- CuInTe2(001) with a cubic CuI(100) overlayer, lattice match 3: r2SCAN+rVV10 (remark: not checked against measurements) VBO (CuI relative to CuInTe2) 0.18 eV, CBO (CuI relative to CuInTe2) 1.43 eV